Calculations on 4H-Au (P63/mmc) with HSE06 yield a lowest Γ-point phonon frequency excluding acoustic modes (imaginary reported as negative) of 30.21 cm⁻¹.